Computed values

formula  symmetry  system  observed  theory  conduction band minimum below the vacuum level [eV]
delafossite ScAgO₂(112̄0) surface  R3̄m, rhombohedral  8.0 Å film  -  r2SCAN+D3(BJ)  2.33
InGaNAs  Cm  (010) surface, 7.4 Å film  -  r²SCAN  4.42
Ge₄SSe₃  P2₁/m, monoclinic  nanosheet, 2 layers  -  HSE06  3.40
BeCu2I4  I-42m  (101) surface, 21.0 Å film  -  r2SCAN+D4  2.41
LuH₂O₂Cl(010) surface  P2₁/m, monoclinic  3.5 Å film  -  optB88-vdW  1.86
LuBiO₄(010) surface  C2/c, monoclinic  10.9 Å film  -  PBEsol+D3(BJ)  6.06
KTlCl₂(110) surface  Fm3̄m, cubic  10.6 Å film  -  LDA  2.43
CdS (cadmium sulfide)  P4₂/mnm, tetragonal  (100) facet, 10.6 Å film  CdS (P63mc): electron affinity = 4.5 eV  PBEsol  4.46
BeCdSe₂(100) surface  Pmn2₁, orthorhombic  11.7 Å film  -  mTASK  2.52
HfZrSe₃Te  C2/m, monoclinic  nanosheet, 1 layer  -  rVV10  5.19
SrPSe₃(110) surface  P2₁/c, monoclinic  9.2 Å film  -  HSE06  4.89
Sn₃Ge₂Si(100) surface  I4̄m2, tetragonal  8.6 Å film, hydrogen-capped  -  PBEsol  3.69